First-principles data

Task: estimate the r2SCAN, of the electrons alone, at long wavelengths result for WOBr3 [C2/m].
Answer: index of refraction (n) 2.341 and Δn 0.690

Task: estimate the r²SCAN result for W3Mn3C [Fd-3m].
Answer: average volume per atom 12.8 Å^3/atom

Task: estimate the r²SCAN result for TiNbP4 [Cm].
Answer: calculated VBM–CBM gap 0.00 eV

Task: estimate the r²SCAN result for Li16In2S7 [I4/mmm].
Answer: average volume per atom 16.3 Å^3/atom

Task: estimate the HSE result for In2Al2Si3O10 [Fdd2].
Answer: calculated VBM–CBM gap 4.46 eV

Q: What does G0W0@r2SCAN give for Sr5Mg6Hg4P10 [C2/m] (start: r²SCAN)?
A: The smallest direct energy gap from single-shot GW with r²SCAN orbitals and eigenvalues is 1.50 eV and the minimum direct gap minus fundamental gap from G0W0 on top of r2SCAN is 0.00 eV.

Task: estimate the r²SCAN result for Sr2BeO3 [Cmce].
Answer: average electron effective mass 0.65 m₀

Q: What does r2SCAN+rVV10 give for Li2CuP [Cmcm]?
A: The ρ_calc is 3.12 g cm⁻³, the formation energy with respect to competing phases is 45 meV/atom and the energy of cohesion is 3.31 eV per atom.